Simulation summary

Crystal  Symmetry  Functional  Result
monoclinic SnF$_{2}$  -  DFT-r2SCAN  m*$_{h}$ (7° off [101]) 0.73 m_0; hole effective mass along [010] 1.2 m_0; m*$_{h}$ (9° off [10$\bar{1}$]) 4.5 m_0
La$_{3}$BiO$_{3}$  No. 12  DFT-r2SCAN  hole effective mass along [010] 0.13 m_0; m$_{h}$* (17° from c) 4.2 m_0; m$_{h}$* (17° from a*) 11 m_0
CsP$_{4}$N$_{7}$  No. 62  DFT-r2SCAN  hole effective mass along [010] 0.72 m_0; hole effective mass along c 3.5 m_0
LiAg2AsBr6  R3, #146  r2SCAN+rVV10  ab-plane hole mass 1.3 m_0; hole effective mass along c 1.0 m_0
Dy(IO$_{3}$)$_{3}$·2H$_{2}$O  No. 2  r2SCAN+rVV10  hole effective mass at 11° from the a axis 2.9 m_0; effective hole mass along a direction 8 degrees from the crystallographic b axis 13 m_0; m$_{h}$* (3° from c*) 44 m_0
RbNaThCl6  P-31c  r2SCAN+rVV10  ab-plane hole mass 25 m_0; hole effective mass along c 16 m_0
C$_{10}$H$_{12}$O$_{4}$N$_{2}$  No. 2  r2SCAN+rVV10  effective hole mass along a direction 5 degrees from the crystallographic b axis 1.3 m_0; hole effective mass at 8° from the a axis 2.1 m_0; m$_{h}$* (5° from c*) 9.8 m_0
Na2PuCl5  Cmcm  r2SCAN+rVV10  hole effective mass along the a axis 14 m_0
Li$_{3}$MnTi$_{2}$Se$_{6}$  No. 2  DFT-r2SCAN  m*$_{h}$ (9° off [110]) 0.88 m_0; m*$_{h}$ (6° off [1$\bar{1}$$\bar{1}$]) 4.1 m_0; m*$_{h}$ (14° off [1$\bar{1}$1]) 12 m_0
KTlZrTe$_{3}$  No. 11  r2SCAN+rVV10  hole effective mass at 3° from the a axis 0.31 m_0; hole effective mass along [010] 0.69 m_0; m$_{h}$* (3° from c*) 7.2 m_0
Y2SiCl2  R-3m  r2SCAN+rVV10  ab-plane hole mass 0.67 m_0; hole effective mass along c 21 m_0
C$_{9}$H$_{7}$BrCuN$_{3}$O$_{2}$  No. 2  r2SCAN+rVV10  hole effective mass at 2° from the a axis 1.7 m_0; hole effective mass at 4° from the normal to the ac plane 22 m_0